1. SrPdWO6 (space group P312), (11-22) surface, ending in half a plane of O over O, half a plane of O and SrPdW, from the bulk band edges: r2SCAN meta-GGA E<sub>vac</sub> − E<sub>VBM</sub> 7.14 eV
2. bixbyite In<sub>2</sub>O<sub>3</sub>, defect pair of Al replacing In and Mg replacing In: r2SCAN meta-GGA binding energy of the complex (isolated defects minus complex) for Al<sub>In</sub><sup>×</sup> + Mg<sub>In</sub><sup>×</sup> -> (Al<sub>In</sub>–Mg<sub>In</sub>)<sup>×</sup> 0.10 eV, binding energy of the complex (isolated defects minus complex) for Al<sub>In</sub><sup>×</sup> + Mg<sub>In</sub>′ -> (Al<sub>In</sub>–Mg<sub>In</sub>)′ -0.06 eV
3. lithium manganese iron fluoride (LiMnFeF<sub>6</sub>) (space group P321): r2SCAN+U distance between the nearest iron and fluorine atoms 1.94 Å, distance between the nearest lithium and fluorine atoms 1.97 Å, distance between the nearest manganese and fluorine atoms 2.07 Å
4. manganese palladium sulfide (MnPd<sub>5</sub>S) (space group P4/mmm), (1 0 1)-oriented surface, Pd-terminated, with Pd and Pd beneath: r2SCAN meta-GGA work function Φ 4.41 eV
5. SbSiTe3 (space group R-3), Br on Te's site: r2SCAN+rVV10 with HSE06 band edges unpaired electron count at charge +1 0.00, unpaired electron count at charge 0 1, unpaired electron count at charge -1 0.00
6. pyrochlore In<sub>2</sub>Ge<sub>2</sub>O<sub>7</sub>, Mg replacing In, in the growth regime where the defect forms most readily: r2SCAN with HSE06 band edges (remark: further charges may be stable) defect formation energy of the 0 charge state for E<sub>F</sub> at the valence band edge 1.59 eV, defect formation energy of the -1 charge state for E<sub>F</sub> at the valence band edge 2.54 eV
7. orthorhombic perovskite BiInO<sub>3</sub> (space group Pna2<sub>1</sub>), N replacing O, 4a position with (x, y, z) = (0.05, 0.61, 0.46): HSE06 hybrid DFT transition level ε(+/0) measured from the VBM 0.73 eV, transition level ε(+/0) measured down from the CBM 3.45 eV, transition level ε(0/-) measured from the VBM 1.01 eV, transition level ε(0/-) measured down from the CBM 3.17 eV
8. Zn7P10 (space group Fdd2), P vacancy, site 16b at 0.04 0.44 0.86: HSE06 hybrid DFT (remark: further charges may be stable) transition level ε(+/-) measured from the VBM 0.99 eV, transition level ε(+/-) measured down from the CBM 1.12 eV
9. gallium phosphide (GaP), Br<sub>i</sub> migration, zinc-blende, singly negative: HSE06 hybrid DFT (remark: The lowest form's or the saddle's largest moves, in the smaller cell and then in HSE06, add up to over 0.8 Å, so HSE06's value is less sure; In earlier runs, with structures that HSE06 relaxed itself, its barrier was 1.02 eV, so r2SCAN's may not suit this or the later methods; not checked against measurements) 3D migration barrier 1.17 eV
10. MgP2 (space group P43212), (100) surface, ending in P over P and Mg: r2SCAN meta-GGA directionally averaged tensile surface stress 0.9 N/m
11. monoclinic LaBO<sub>3</sub>, O monovacancy, on the 2e position, fractional coordinates 0.83, 0.25, 0.88: r2SCAN with HSE06 band edges transition level ε(2+/0) measured from the VBM 3.63 eV, transition level ε(2+/0) measured down from the CBM 2.62 eV, transition level ε(0/-) measured from the VBM 5.19 eV, transition level ε(0/-) measured down from the CBM 1.06 eV, transition level ε(-/2-) measured from the VBM 5.52 eV, transition level ε(-/2-) measured down from the CBM 0.73 eV
12. ordered Mg<sub>0.2</sub>Cd<sub>0.8</sub>S (space group I-4), Cd monovacancy, in the growth regime where the defect forms most readily: r2SCAN+rVV10 with HSE06 band edges (remark: further charges may be stable) defect formation energy of the +4 charge state for E<sub>F</sub> at the valence band edge 1.53 eV, defect formation energy of the +3 charge state for E<sub>F</sub> at the valence band edge 1.58 eV, defect formation energy of the +2 charge state for E<sub>F</sub> at the valence band edge 1.35 eV, defect formation energy of the 0 charge state for E<sub>F</sub> at the valence band edge 2.78 eV, defect formation energy of the -1 charge state for E<sub>F</sub> at the valence band edge 3.63 eV, defect formation energy of the -2 charge state for E<sub>F</sub> at the valence band edge 5.06 eV
13. beta-Lu<sub>2</sub>Si<sub>2</sub>O<sub>7</sub>, Mg replacing Lu: HSE06 hybrid DFT (remark: further charges may be stable) spectral width of the emission at T = 300 K (e⁻ capture, initial q = 0) 0.80 eV
14. Ca5 Ge3 O11 (space group P-1), O monovacancy, 2i position, fractional coordinates 0.29, 0.99, 0.1: DD-RSH-CAM (remark: further charges may be stable) transition level ε(2+/0) measured from the VBM 4.56 eV, transition level ε(2+/0) measured down from the CBM 2.59 eV
15. Pd2Si (space group P4/nmm), (100) surface, ending in Pd2Si over Pd2Si: r2SCAN meta-GGA work function Φ 4.59 eV [expt.: Pd2Si (P-62m): work function = 5.1 eV]
16. Mg3Nb6O11 (space group P-3m1), (01-11) surface, ending in half a plane of Mg over Nb, from the bulk band edges: r2SCAN meta-GGA CBM depth below vacuum 2.30 eV
17. yttrium gallium sulfide (YGaS<sub>3</sub>) (space group Ama2), native Ga interstitial: r2SCAN+rVV10 with HSE06 band edges (remark: further charges may be stable) zero-phonon line for electron capture in charge state +3 1.95 eV, relaxation energy E<sub>rel</sub> (electron capture, initial charge +3) 0.85 eV, average phonon energy for electron capture in charge state +3 24 meV, lower bound on the Huang–Rhys factor S for electron capture in charge state +3 36.2, classical activation energy for non-radiative electron capture by a centre of charge +3 0.35 eV, vertical emission energy for radiative electron capture by the +3 state 1.10 eV
18. intermetallic LaY<sub>2</sub>Cu<sub>2</sub>Al<sub>7</sub> (space group R-3m), (10-11)-oriented surface, Cu-terminated, with 2 Al beneath: r2SCAN meta-GGA work function Φ 4.34 eV
19. As2O5 (space group P41212), interstitial Li, in equilibrium with the phases into which the crystal would decompose: r2SCAN with HSE06 band edges (remark: further charges may be stable) defect formation energy of the +1 charge state for E<sub>F</sub> at the valence band edge -2.15 eV
20. E-phase Mg<sub>3</sub>Cr<sub>2</sub>Al<sub>18</sub>, (1 1 1)-oriented surface, terminated by 3 Al, with Mg<sub>3</sub>Cr beneath and, on the other side, Mg-terminated, with 3 Al beneath: r2SCAN meta-GGA averaged surface energy E<sub>surf</sub> 1.07 J m-2, mean tensile surface stress averaged over in-plane directions 2.1 N/m
21. As1 Na3 S3 (space group P2<sub>1</sub>3), native As interstitial, in the growth regime where the defect forms most readily: r2SCAN with HSE06 band edges energy of defect formation with the Fermi level at the gap centre 1.59 eV
22. NaTi5Se8 (space group C2/m), (010) surface, ending in NaTi5Se8 over NaTi5Se8: r2SCAN meta-GGA specific surface energy 0.64 J m-2
23. NaCl-type TmSb, (1 1 1)-oriented surface, terminated by half a plane of Sb, with Tm beneath: r2SCAN+rVV10 directionally averaged tensile surface stress -0.1 N/m
24. intermetallic Sc<sub>3</sub>Pt<sub>2</sub>Au (space group P4/mmm), (1 0 0)-oriented surface, Pt<sub>2</sub>Au-terminated, with 3 Sc beneath and, on the other side, terminated by 3 Sc, with Pt<sub>2</sub>Au beneath: r2SCAN meta-GGA averaged surface energy E<sub>surf</sub> 1.74 J m-2, mean tensile surface stress averaged over in-plane directions 0.8 N/m